Relaxed structures from a DFT study of P on Si's site at the Si core of the basal 90° Shockley partial in SiC (P63mc)

They can include metastable forms and reference structures, such as a clean host or a free molecule. Learned potentials proposed many of the starting structures, and made any amorphous part.

The defect in the dipole's cell (C448PSi447, charge +1), relaxed in r2SCAN:
896
Lattice="19.5304 -20.1947 -1.4829 17.7455 20.1947 1.5496 0 0 12.3107" pbc="T T T"
C 7.011 -2.979 -0.085
Si 5.333 -2.253 -0.105
C 19.102 -17.97 -0.037
Si 20.902 -17.345 -0.037
C 20.983 -15.451 -0.012
C 15.686 -15.427 -0.016
Si 17.463 -14.802 -0.01
Si 22.776 -14.827 -0.005
C 17.498 -12.909 0.012
C 22.814 -12.921 0.022
Si 15.736 -12.277 0.014
Si 21.042 -12.286 0.02
Si 26.389 -12.315 0.045
C 10.428 -10.417 0.024
C 15.735 -10.398 0.033
C 21.052 -10.39 0.04
Si 13.963 -9.779 0.033
Si 19.272 -9.76 0.041
Si 24.619 -9.748 0.049
C 8.648 -7.952 0.006
Si 10.42 -7.356 0.038
C 31.813 -5.317 0.025
Si 6.935 -4.852 -0.033
Si 28.182 -4.583 0.035
C 33.735 -2.812 -0.01
C 28.173 -2.602 0.001
Si 31.97 -2.155 -0.027
C 26.399 -10.395 0.051
C 13.941 -7.901 0.052
C 19.251 -7.863 0.061
C 24.616 -7.829 0.065
C 29.973 -7.825 0.051
Si 15.696 -7.259 0.061
Si 21.022 -7.231 0.067
Si 26.399 -7.181 0.066
C 10.412 -5.508 0.062
C 15.645 -5.375 0.087
C 20.969 -5.338 0.089
C 26.385 -5.254 0.081
Si 12.139 -4.819 0.086
Si 17.392 -4.728 0.092
Si 22.736 -4.694 0.096
C 12.084 -2.934 0.134
C 17.278 -2.835 0.117
C 22.622 -2.798 0.127
Si 15.481 -2.219 0.126
Si 20.79 -2.188 0.121
Si 26.241 -2.088 0.138
C 20.577 -0.303 0.141
Si 18.767 0.323 0.131
Si 10.321 -2.407 0.157
C 15.256 -0.334 0.154
Si 13.427 0.279 0.2
Si 24.03 0.383 0.204
C 25.855 -0.193 0.338
C 9.898 -0.573 0.453
C 8.31 -0.558 1.1
C 29.606 -0.197 1.305
C 4.437 -2.875 1.446
Si 7.89 -2.391 1.441
Si 2.714 -2.214 1.448
C 2.931 -0.318 1.409
Si 4.76 0.293 1.363
Si 31.417 0.384 1.424
C 4.938 2.184 1.427
Si 6.778 2.768 1.437
Si 18.246 -17.333 1.504
C 23.656 -15.471 1.53
C 18.327 -15.442 1.525
Si 14.831 -14.78 1.526
Si 20.11 -14.812 1.53
C 14.853 -12.898 1.549
Si 7.767 -7.349 1.538
C 7.78 -5.495 1.521
C 31 -2.76 1.527
Si 34.671 -2.187 1.522
Si 29.215 -2.064 1.498
C 34.878 -0.292 1.486
Si 36.685 0.333 1.497
C 31.581 2.271 1.497
Si 33.362 2.882 1.51
Si 28.174 3.021 1.514
C 6.82 4.677 1.493
C 28.171 4.859 1.541
Si 29.947 5.449 1.536
Si 10.43 10.437 1.543
C 15.8 12.31 1.529
C 21.1 12.283 1.533
Si 17.585 12.931 1.526
Si 22.871 12.888 1.535
Si 12.243 12.972 1.527
C 17.644 14.824 1.504
C 22.908 14.764 1.51
Si 14.101 15.483 1.501
Si 19.436 15.452 1.499
C 19.554 17.349 1.467
Si 17.812 17.995 1.467
C 20.15 -12.913 1.554
C 25.488 -12.945 1.576
Si 13.09 -12.272 1.551
Si 18.383 -12.283 1.555
Si 23.712 -12.295 1.567
C 13.087 -10.408 1.568
C 18.388 -10.394 1.575
C 23.725 -10.388 1.583
Si 11.313 -9.806 1.566
Si 16.613 -9.765 1.576
Si 21.942 -9.755 1.583
Si 27.291 -9.749 1.594
C 11.302 -7.946 1.577
C 16.588 -7.876 1.597
C 21.929 -7.849 1.602
C 27.296 -7.818 1.601
Si 13.054 -7.298 1.593
Si 18.352 -7.243 1.603
Si 23.707 -7.211 1.607
Si 29.081 -7.175 1.589
C 13.019 -5.425 1.621
C 18.295 -5.355 1.626
C 23.667 -5.308 1.628
C 29.094 -5.236 1.575
Si 9.542 -4.917 1.602
Si 14.752 -4.752 1.63
Si 20.053 -4.714 1.632
Si 25.446 -4.65 1.63
Si 30.927 -4.665 1.561
C 10.51 2.085 1.649
C 21.247 2.23 1.648
C 26.426 2.345 1.65
Si 12.303 2.769 1.649
Si 17.698 2.838 1.642
Si 22.977 2.886 1.647
C 12.237 4.672 1.605
C 17.614 4.726 1.613
C 22.919 4.763 1.612
Si 8.626 5.287 1.561
Si 14.019 5.331 1.604
Si 19.376 5.367 1.609
Si 24.659 5.433 1.597
C 8.636 7.22 1.555
C 13.991 7.24 1.579
C 19.339 7.258 1.584
C 24.643 7.299 1.578
C 29.951 7.315 1.558
Si 12.204 7.864 1.57
Si 17.557 7.88 1.579
Si 22.867 7.896 1.58
Si 28.179 7.923 1.563
C 12.206 9.778 1.55
C 17.55 9.771 1.557
C 22.856 9.766 1.563
Si 15.776 10.407 1.551
Si 21.088 10.398 1.556
Si 26.397 10.381 1.566
C 9.558 -3.087 1.667
C 14.652 -2.86 1.663
C 19.935 -2.821 1.657
C 25.356 -2.742 1.667
Si 12.867 -2.26 1.683
Si 18.124 -2.202 1.657
Si 23.483 -2.16 1.669
C 17.921 -0.316 1.672
C 23.219 -0.278 1.723
Si 16.105 0.309 1.684
Si 21.411 0.34 1.684
C 15.938 2.202 1.652
C 12.578 -0.378 1.766
Si 10.705 0.186 1.893
P 26.633 0.558 1.861
Si 7.493 0.207 2.746
Si 28.879 0.55 2.801
C 5.62 -0.36 2.873
C 19.102 -17.97 3.04
Si 20.902 -17.345 3.04
Si 6.935 -4.852 3.045
C 7.011 -2.979 2.993
Si 5.333 -2.253 2.973
C 32.236 -0.265 2.976
Si 2.074 0.321 2.956
Si 34.04 0.348 3.02
C 7.685 2.105 2.967
C 2.24 2.213 2.979
C 34.203 2.238 3.046
C 28.984 2.377 3.039
Si 4.056 2.826 2.975
Si 30.767 2.938 3.042
Si 5.93 5.332 3.033
C 14.976 14.841 3.044
C 20.289 14.807 3.043
Si 22.071 15.422 3.04
Si 16.78 15.465 3.039
C 16.895 17.363 3.012
C 20.983 -15.451 3.065
C 15.686 -15.426 3.061
Si 17.463 -14.801 3.067
Si 22.776 -14.827 3.072
C 17.498 -12.909 3.09
C 22.814 -12.921 3.099
Si 15.736 -12.277 3.091
Si 21.042 -12.286 3.098
Si 26.389 -12.315 3.123
C 10.428 -10.417 3.102
C 15.735 -10.398 3.11
C 21.052 -10.39 3.118
C 26.399 -10.395 3.129
Si 13.963 -9.779 3.111
Si 19.272 -9.76 3.118
Si 24.619 -9.748 3.127
C 8.648 -7.952 3.083
C 13.941 -7.901 3.13
C 19.251 -7.863 3.139
C 24.616 -7.829 3.143
C 29.973 -7.825 3.129
Si 10.42 -7.356 3.116
Si 15.696 -7.259 3.139
Si 21.022 -7.231 3.144
Si 26.399 -7.18 3.144
C 10.412 -5.508 3.14
C 31.813 -5.317 3.104
Si 28.182 -4.585 3.112
C 33.736 -2.812 3.068
C 28.174 -2.603 3.075
Si 31.971 -2.154 3.053
Si 9.544 2.692 3.14
C 9.528 4.627 3.119
C 14.935 4.71 3.15
C 25.547 4.825 3.133
C 30.803 4.808 3.071
Si 11.32 5.296 3.134
Si 16.708 5.354 3.146
Si 22.026 5.385 3.147
Si 27.299 5.468 3.093
C 11.31 7.221 3.111
C 16.671 7.252 3.121
C 21.995 7.268 3.123
C 27.294 7.324 3.1
Si 9.53 7.865 3.095
Si 14.884 7.873 3.115
Si 20.217 7.885 3.12
Si 25.519 7.914 3.113
C 9.537 9.789 3.083
C 14.882 9.772 3.093
C 20.207 9.768 3.098
C 25.511 9.772 3.106
Si 13.105 10.416 3.086
Si 18.437 10.404 3.092
Si 23.737 10.387 3.099
C 13.127 12.329 3.069
C 18.457 12.299 3.069
C 23.739 12.259 3.079
Si 14.921 12.943 3.065
Si 20.234 12.919 3.068
C 15.645 -5.375 3.164
C 20.969 -5.338 3.166
C 26.385 -5.254 3.157
Si 12.139 -4.819 3.163
Si 17.392 -4.728 3.17
Si 22.737 -4.694 3.173
C 12.084 -2.934 3.212
C 17.278 -2.835 3.195
C 22.622 -2.798 3.203
Si 10.32 -2.407 3.235
Si 15.481 -2.219 3.204
Si 20.79 -2.188 3.198
Si 26.246 -2.087 3.196
C 15.256 -0.334 3.232
C 20.578 -0.303 3.219
Si 18.767 0.323 3.209
C 13.245 2.171 3.201
C 18.604 2.215 3.185
C 23.863 2.265 3.191
Si 15.018 2.818 3.185
Si 20.352 2.854 3.182
Si 25.557 2.975 3.194
C 20.274 4.738 3.153
C 25.881 -0.182 3.325
Si 13.427 0.279 3.278
Si 24.038 0.384 3.266
C 9.898 -0.573 3.531
C 8.31 -0.558 4.178
C 29.606 -0.198 4.375
Si 4.76 0.293 4.44
C 4.437 -2.876 4.524
Si 7.89 -2.391 4.519
Si 2.714 -2.214 4.526
C 2.931 -0.318 4.486
Si 31.417 0.387 4.499
C 4.938 2.184 4.505
Si 6.778 2.768 4.515
C 19.554 17.349 4.545
Si 17.812 17.995 4.545
C 18.006 19.891 4.518
Si 18.245 -17.333 4.581
C 23.656 -15.471 4.607
C 18.327 -15.441 4.602
Si 14.834 -14.776 4.605
Si 20.11 -14.812 4.608
C 14.856 -12.895 4.627
C 20.15 -12.913 4.632
Si 13.092 -12.271 4.629
Si 18.383 -12.283 4.633
Si 23.712 -12.295 4.644
C 13.087 -10.406 4.645
Si 11.313 -9.806 4.644
Si 7.766 -7.35 4.616
C 7.78 -5.495 4.598
Si 30.926 -4.663 4.64
C 30.998 -2.759 4.605
Si 34.671 -2.186 4.601
Si 29.21 -2.062 4.579
C 34.879 -0.292 4.564
Si 36.685 0.333 4.575
C 31.58 2.273 4.573
Si 33.361 2.882 4.586
Si 28.161 3.026 4.613
C 6.82 4.677 4.571
C 28.177 4.867 4.618
Si 8.626 5.287 4.639
Si 29.948 5.452 4.618
C 8.636 7.22 4.633
C 29.953 7.318 4.636
Si 12.204 7.864 4.648
Si 28.179 7.923 4.641
C 12.206 9.778 4.628
C 17.55 9.771 4.635
C 22.856 9.766 4.641
Si 10.43 10.437 4.621
Si 15.776 10.407 4.628
Si 21.088 10.398 4.634
Si 26.397 10.381 4.644
C 15.8 12.31 4.607
C 21.1 12.283 4.611
Si 17.585 12.931 4.604
Si 22.871 12.888 4.612
Si 12.243 12.973 4.605
C 17.644 14.824 4.582
C 22.908 14.764 4.588
Si 14.101 15.483 4.579
Si 19.436 15.452 4.577
C 25.488 -12.944 4.654
C 18.388 -10.394 4.653
C 23.725 -10.388 4.661
Si 16.613 -9.765 4.654
Si 21.943 -9.754 4.661
Si 27.291 -9.748 4.672
C 11.302 -7.946 4.655
C 16.588 -7.876 4.674
C 21.929 -7.848 4.68
C 27.296 -7.817 4.679
Si 13.054 -7.298 4.671
Si 18.352 -7.243 4.681
Si 23.708 -7.208 4.685
Si 29.08 -7.174 4.667
C 13.019 -5.425 4.698
C 18.296 -5.355 4.704
C 23.669 -5.304 4.705
C 29.093 -5.235 4.653
Si 9.542 -4.917 4.68
Si 14.752 -4.752 4.708
Si 20.053 -4.714 4.71
Si 25.448 -4.641 4.704
C 9.558 -3.087 4.745
C 14.652 -2.86 4.741
C 19.936 -2.82 4.735
C 25.36 -2.726 4.735
Si 18.124 -2.202 4.735
Si 23.487 -2.157 4.744
C 17.922 -0.316 4.75
C 10.51 2.085 4.727
C 15.938 2.202 4.729
C 21.249 2.23 4.725
C 26.426 2.395 4.724
Si 12.303 2.769 4.726
Si 17.699 2.838 4.72
Si 22.98 2.881 4.729
C 12.237 4.672 4.683
C 17.614 4.726 4.69
C 22.92 4.761 4.689
Si 14.02 5.331 4.682
Si 19.376 5.367 4.687
Si 24.661 5.432 4.676
C 13.991 7.24 4.657
C 19.339 7.258 4.662
C 24.643 7.299 4.655
Si 17.557 7.88 4.657
Si 22.867 7.896 4.658
Si 12.867 -2.26 4.76
C 12.578 -0.378 4.843
C 23.237 -0.277 4.792
Si 16.105 0.309 4.762
Si 21.42 0.34 4.758
Si 10.705 0.186 4.971
Si 26.637 0.562 4.979
Si 7.493 0.207 5.824
Si 28.837 0.553 5.892
C 5.62 -0.36 5.951
Si 2.074 0.321 6.034
C 7.685 2.105 6.045
C 19.102 -17.97 6.118
Si 20.902 -17.345 6.118
C 20.983 -15.451 6.143
C 15.688 -15.425 6.139
Si 17.463 -14.801 6.145
Si 6.935 -4.852 6.122
C 7.011 -2.979 6.07
C 33.735 -2.811 6.145
Si 5.333 -2.253 6.05
Si 31.969 -2.153 6.131
C 32.232 -0.264 6.051
Si 34.037 0.349 6.096
C 2.24 2.213 6.057
C 34.202 2.239 6.123
C 29.009 2.396 6.12
Si 4.056 2.826 6.052
Si 30.769 2.946 6.123
C 30.811 4.816 6.149
Si 5.93 5.332 6.111
C 13.127 12.329 6.147
C 18.458 12.299 6.147
Si 14.921 12.943 6.142
Si 20.234 12.919 6.145
C 14.976 14.841 6.121
C 20.289 14.807 6.121
Si 22.071 15.422 6.118
Si 16.78 15.465 6.117
C 16.895 17.363 6.09
Si 22.776 -14.827 6.15
C 17.499 -12.908 6.168
C 22.814 -12.921 6.177
Si 15.737 -12.275 6.169
Si 21.042 -12.286 6.175
Si 26.389 -12.315 6.201
C 10.428 -10.416 6.18
C 15.736 -10.397 6.188
C 21.052 -10.39 6.195
C 26.399 -10.395 6.207
Si 13.963 -9.778 6.189
Si 19.272 -9.76 6.196
Si 24.619 -9.748 6.204
C 8.648 -7.952 6.161
C 13.941 -7.901 6.207
C 19.251 -7.863 6.216
C 24.616 -7.828 6.22
C 29.973 -7.824 6.206
Si 10.42 -7.356 6.194
Si 15.696 -7.259 6.217
Si 21.023 -7.23 6.222
Si 26.398 -7.177 6.22
C 10.412 -5.508 6.218
C 15.645 -5.375 6.242
C 20.97 -5.337 6.244
C 31.813 -5.316 6.181
C 26.383 -5.249 6.234
Si 12.139 -4.819 6.241
Si 17.392 -4.728 6.248
Si 28.18 -4.578 6.191
C 28.17 -2.599 6.155
Si 9.544 2.692 6.217
C 9.528 4.627 6.196
C 14.935 4.71 6.227
C 20.275 4.738 6.23
C 25.544 4.833 6.216
Si 11.32 5.296 6.211
Si 16.708 5.354 6.224
Si 22.027 5.384 6.225
Si 27.299 5.469 6.171
C 11.31 7.221 6.188
C 16.671 7.252 6.199
C 21.996 7.268 6.2
C 27.294 7.326 6.178
Si 9.53 7.865 6.172
Si 14.884 7.873 6.193
Si 20.218 7.885 6.197
Si 25.519 7.914 6.191
C 9.537 9.79 6.16
C 14.882 9.772 6.171
C 20.207 9.767 6.176
C 25.51 9.772 6.184
Si 13.105 10.416 6.164
Si 18.437 10.404 6.17
Si 23.737 10.387 6.177
C 23.739 12.259 6.157
Si 22.738 -4.692 6.251
C 12.084 -2.934 6.289
C 17.278 -2.835 6.272
C 22.626 -2.796 6.28
Si 10.32 -2.407 6.312
Si 15.481 -2.219 6.282
Si 20.794 -2.187 6.275
Si 26.231 -2.076 6.287
C 15.256 -0.334 6.31
C 20.584 -0.303 6.294
Si 18.771 0.324 6.285
C 13.245 2.171 6.278
C 18.605 2.215 6.262
C 23.865 2.261 6.271
Si 15.018 2.818 6.263
Si 20.354 2.853 6.26
Si 25.563 2.977 6.262
Si 13.427 0.279 6.355
Si 24.046 0.373 6.353
C 25.841 -0.22 6.45
C 9.898 -0.574 6.609
C 8.31 -0.558 7.255
C 29.622 -0.195 7.456
Si 4.76 0.293 7.518
C 4.437 -2.875 7.601
Si 7.89 -2.391 7.596
Si 2.714 -2.214 7.604
C 2.931 -0.318 7.564
C 34.877 -0.292 7.64
Si 31.414 0.387 7.579
C 4.938 2.184 7.583
Si 6.778 2.768 7.592
C 6.82 4.677 7.649
C 19.554 17.349 7.622
Si 17.812 17.995 7.623
C 18.006 19.891 7.596
Si 18.246 -17.332 7.659
C 23.656 -15.471 7.685
C 18.327 -15.441 7.681
Si 14.834 -14.776 7.682
Si 20.111 -14.812 7.685
C 14.856 -12.895 7.704
C 20.151 -12.912 7.709
C 25.488 -12.944 7.732
Si 13.092 -12.27 7.706
Si 18.383 -12.282 7.71
Si 23.712 -12.295 7.722
C 13.087 -10.406 7.723
C 18.388 -10.394 7.731
C 23.725 -10.388 7.739
Si 11.313 -9.806 7.722
Si 16.614 -9.764 7.732
Si 21.942 -9.754 7.739
Si 27.291 -9.747 7.749
C 11.302 -7.946 7.733
Si 7.766 -7.35 7.693
Si 13.054 -7.298 7.749
Si 29.08 -7.172 7.744
C 7.78 -5.495 7.676
C 29.092 -5.234 7.731
Si 30.926 -4.662 7.717
C 30.999 -2.759 7.683
Si 34.671 -2.186 7.678
Si 29.212 -2.054 7.654
Si 36.684 0.333 7.652
C 31.585 2.274 7.652
Si 33.362 2.883 7.665
Si 28.166 3.024 7.683
C 28.178 4.869 7.697
Si 8.626 5.287 7.716
Si 29.949 5.453 7.694
C 8.636 7.22 7.71
C 13.991 7.24 7.734
C 19.339 7.258 7.739
C 24.642 7.301 7.734
C 29.953 7.319 7.714
Si 12.203 7.864 7.725
Si 17.557 7.88 7.734
Si 22.867 7.897 7.736
Si 28.18 7.923 7.718
C 12.206 9.779 7.706
C 17.55 9.771 7.712
C 22.856 9.766 7.718
Si 10.43 10.437 7.699
Si 15.776 10.407 7.706
Si 21.088 10.398 7.711
Si 26.396 10.381 7.722
C 15.8 12.31 7.685
C 21.1 12.283 7.689
Si 17.585 12.931 7.682
Si 22.871 12.888 7.69
Si 12.243 12.973 7.683
C 17.644 14.824 7.659
C 22.908 14.764 7.666
Si 14.101 15.484 7.657
Si 19.436 15.452 7.654
C 16.588 -7.875 7.752
C 21.929 -7.849 7.758
C 27.295 -7.815 7.756
Si 18.352 -7.243 7.759
Si 23.707 -7.209 7.763
C 13.019 -5.425 7.776
C 18.296 -5.355 7.782
C 23.666 -5.307 7.783
Si 9.542 -4.917 7.758
Si 14.752 -4.752 7.786
Si 20.054 -4.714 7.788
Si 25.445 -4.645 7.786
C 9.558 -3.087 7.822
C 14.652 -2.86 7.818
C 19.937 -2.82 7.812
C 25.354 -2.742 7.823
Si 12.867 -2.26 7.838
Si 18.126 -2.202 7.812
Si 23.488 -2.156 7.825
C 17.924 -0.316 7.826
Si 16.107 0.309 7.839
Si 21.419 0.34 7.839
C 10.51 2.085 7.804
C 15.938 2.202 7.807
C 21.248 2.23 7.804
C 26.43 2.389 7.797
Si 12.303 2.769 7.804
Si 17.699 2.838 7.797
Si 22.982 2.88 7.804
C 12.236 4.672 7.76
C 17.614 4.726 7.768
C 22.92 4.761 7.768
Si 14.019 5.331 7.76
Si 19.377 5.366 7.764
Si 24.66 5.435 7.754
C 12.578 -0.378 7.921
C 23.224 -0.277 7.878
Si 10.705 0.186 8.049
Si 26.626 0.546 8.042
Si 7.493 0.207 8.902
C 5.62 -0.36 9.028
Si 28.836 0.548 8.96
C 7.011 -2.979 9.148
Si 5.333 -2.253 9.128
C 32.237 -0.264 9.13
Si 2.073 0.321 9.111
C 7.685 2.105 9.122
C 2.24 2.213 9.135
Si 4.056 2.826 9.13
C 19.102 -17.97 9.196
Si 20.902 -17.345 9.196
C 20.983 -15.451 9.221
C 15.688 -15.425 9.217
Si 17.463 -14.801 9.223
Si 22.776 -14.827 9.228
C 17.498 -12.908 9.245
Si 15.737 -12.275 9.246
C 8.648 -7.952 9.239
Si 6.935 -4.852 9.2
C 33.736 -2.812 9.223
C 28.17 -2.6 9.233
Si 31.97 -2.152 9.207
Si 34.038 0.349 9.175
C 34.204 2.239 9.201
C 29.008 2.394 9.197
Si 30.769 2.945 9.198
C 30.811 4.816 9.227
Si 5.93 5.332 9.189
Si 27.3 5.469 9.246
Si 9.53 7.865 9.25
C 9.536 9.79 9.238
C 14.882 9.772 9.248
Si 13.105 10.416 9.242
Si 18.437 10.404 9.247
C 13.126 12.329 9.224
C 18.458 12.299 9.225
C 23.739 12.259 9.234
Si 14.921 12.944 9.22
Si 20.234 12.919 9.223
C 14.976 14.841 9.199
C 20.289 14.807 9.199
Si 22.071 15.423 9.195
Si 16.78 15.465 9.194
C 16.895 17.363 9.167
C 22.814 -12.921 9.255
Si 21.042 -12.286 9.253
Si 26.389 -12.315 9.278
C 10.428 -10.417 9.258
C 15.736 -10.397 9.266
C 21.052 -10.39 9.273
C 26.399 -10.395 9.284
Si 13.963 -9.779 9.267
Si 19.272 -9.76 9.274
Si 24.619 -9.748 9.282
C 13.941 -7.901 9.285
C 19.251 -7.863 9.294
C 24.616 -7.828 9.298
C 29.973 -7.824 9.284
Si 10.42 -7.356 9.271
Si 15.696 -7.259 9.294
Si 21.022 -7.231 9.3
Si 26.399 -7.178 9.299
C 10.412 -5.508 9.295
C 15.645 -5.375 9.32
C 20.97 -5.337 9.322
C 26.383 -5.251 9.314
C 31.813 -5.317 9.258
Si 12.139 -4.819 9.319
Si 17.392 -4.728 9.325
Si 22.738 -4.693 9.329
Si 28.18 -4.578 9.268
C 17.279 -2.835 9.349
C 18.605 2.215 9.34
C 23.866 2.261 9.349
Si 9.544 2.692 9.295
Si 15.018 2.818 9.34
Si 20.353 2.853 9.337
Si 25.566 2.974 9.33
C 9.528 4.627 9.274
C 14.935 4.71 9.305
C 20.275 4.738 9.308
C 25.545 4.831 9.293
Si 11.32 5.296 9.289
Si 16.708 5.354 9.301
Si 22.027 5.384 9.302
C 11.31 7.221 9.266
C 16.671 7.252 9.276
C 21.996 7.268 9.278
C 27.294 7.326 9.255
Si 14.884 7.873 9.27
Si 20.218 7.885 9.275
Si 25.519 7.914 9.269
C 20.207 9.767 9.254
C 25.51 9.772 9.262
Si 23.737 10.387 9.254
C 12.084 -2.934 9.367
C 22.624 -2.796 9.36
Si 10.32 -2.407 9.39
Si 15.481 -2.219 9.359
Si 20.793 -2.187 9.354
Si 26.23 -2.077 9.365
C 15.257 -0.334 9.387
C 20.581 -0.303 9.375
Si 13.427 0.279 9.433
Si 18.77 0.323 9.365
Si 24.046 0.373 9.431
C 13.245 2.171 9.356
C 25.842 -0.22 9.544
C 9.898 -0.574 9.686
C 8.31 -0.558 10.333
C 29.622 -0.196 10.533
C 2.931 -0.318 10.642
Si 4.76 0.293 10.595
Si 18.246 -17.333 10.737
C 4.437 -2.875 10.679
Si 7.89 -2.391 10.674
Si 2.714 -2.214 10.681
Si 29.213 -2.055 10.729
C 34.877 -0.292 10.72
Si 36.684 0.333 10.731
Si 31.414 0.386 10.654
C 4.938 2.184 10.66
C 31.585 2.273 10.729
Si 6.778 2.768 10.67
Si 33.362 2.882 10.742
C 6.82 4.677 10.726
C 17.644 14.824 10.737
C 22.908 14.764 10.743
Si 14.101 15.484 10.734
Si 19.436 15.452 10.732
C 19.554 17.349 10.7
Si 17.811 17.995 10.7
C 18.005 19.892 10.674
C 23.656 -15.471 10.763
C 18.327 -15.442 10.758
Si 14.833 -14.776 10.759
Si 20.11 -14.812 10.763
C 14.855 -12.896 10.782
C 20.15 -12.913 10.787
C 25.488 -12.944 10.809
Si 13.091 -12.272 10.784
Si 18.383 -12.283 10.788
Si 23.712 -12.295 10.8
C 13.087 -10.407 10.802
C 18.388 -10.394 10.808
C 23.725 -10.388 10.816
Si 11.313 -9.806 10.799
Si 16.613 -9.765 10.81
Si 21.942 -9.754 10.816
Si 27.291 -9.748 10.827
C 11.302 -7.946 10.81
C 16.588 -7.876 10.83
C 21.929 -7.849 10.835
C 27.296 -7.817 10.834
Si 7.767 -7.35 10.771
Si 13.054 -7.298 10.826
Si 18.352 -7.243 10.836
Si 23.707 -7.209 10.84
Si 29.08 -7.174 10.822
C 7.78 -5.495 10.754
C 29.093 -5.235 10.808
Si 9.542 -4.917 10.835
Si 30.926 -4.663 10.794
C 30.999 -2.76 10.76
Si 34.671 -2.187 10.755
Si 28.168 3.025 10.754
C 12.237 4.672 10.838
C 17.614 4.726 10.846
C 22.92 4.761 10.846
C 28.178 4.868 10.774
Si 8.626 5.287 10.794
Si 14.02 5.331 10.837
Si 19.376 5.367 10.841
Si 24.661 5.43 10.831
Si 29.949 5.453 10.77
C 8.636 7.22 10.788
C 13.991 7.24 10.812
C 19.339 7.258 10.817
C 24.643 7.297 10.814
C 29.953 7.319 10.792
Si 12.203 7.864 10.803
Si 17.557 7.88 10.812
Si 22.868 7.895 10.813
Si 28.18 7.923 10.796
C 12.206 9.779 10.783
C 17.55 9.771 10.79
C 22.857 9.765 10.796
Si 10.43 10.437 10.776
Si 15.776 10.407 10.784
Si 21.088 10.397 10.789
Si 26.397 10.381 10.799
C 15.8 12.31 10.762
C 21.1 12.283 10.766
Si 17.585 12.931 10.759
Si 22.871 12.888 10.768
Si 12.243 12.973 10.76
C 13.019 -5.425 10.854
C 18.295 -5.355 10.86
C 23.667 -5.306 10.861
Si 14.752 -4.752 10.863
Si 20.053 -4.714 10.865
Si 25.447 -4.644 10.866
C 9.558 -3.087 10.9
C 14.652 -2.86 10.896
C 19.935 -2.82 10.89
C 25.356 -2.733 10.908
Si 12.868 -2.26 10.916
Si 18.124 -2.202 10.89
Si 23.486 -2.157 10.905
C 17.922 -0.316 10.904
Si 16.105 0.309 10.917
Si 21.417 0.34 10.918
C 10.51 2.085 10.882
C 15.938 2.202 10.885
C 21.248 2.23 10.881
C 26.431 2.391 10.873
Si 12.303 2.769 10.881
Si 17.698 2.838 10.875
Si 22.979 2.881 10.877
C 12.578 -0.378 10.998
C 23.228 -0.277 10.961
Si 10.705 0.186 11.126
Si 26.635 0.553 11.112
Si 7.493 0.207 11.979
Si 28.837 0.547 12.031
C 5.62 -0.36 12.106
C 32.231 -0.266 12.209
Si 2.074 0.321 12.189
C 7.685 2.105 12.2
C 2.24 2.213 12.213
Si 4.056 2.826 12.208
C 16.895 17.363 12.245
Si 34.037 0.349 12.254
C 34.203 2.238 12.279
C 29.007 2.391 12.272
Si 30.771 2.944 12.273
C 30.81 4.814 12.304
Si 5.93 5.332 12.266
Si 27.299 5.467 12.322
C 11.31 7.221 12.344
C 27.294 7.323 12.334
Si 9.53 7.865 12.327
Si 14.884 7.873 12.348
Si 25.519 7.914 12.347
C 9.537 9.789 12.316
C 14.882 9.772 12.326
C 20.207 9.768 12.331
C 25.511 9.772 12.339
Si 13.105 10.416 12.319
Si 18.437 10.404 12.325
Si 23.737 10.387 12.332
C 13.127 12.329 12.302
C 18.457 12.299 12.302
C 23.739 12.259 12.312
Si 14.921 12.943 12.298
Si 20.234 12.919 12.301
C 14.976 14.841 12.276
C 20.289 14.807 12.276
Si 22.07 15.422 12.273
Si 16.78 15.465 12.272
C 13.245 2.171 12.434
C 18.604 2.215 12.418
C 23.861 2.263 12.427
Si 9.544 2.692 12.372
Si 15.018 2.818 12.418
Si 20.352 2.854 12.414
Si 25.558 2.966 12.398
C 9.528 4.627 12.351
C 14.935 4.71 12.383
C 20.274 4.738 12.385
C 25.547 4.821 12.377
Si 11.32 5.296 12.367
Si 16.708 5.354 12.379
Si 22.026 5.385 12.379
C 16.671 7.252 12.354
C 21.995 7.268 12.356
Si 20.217 7.885 12.352
C 18.006 19.891 13.751
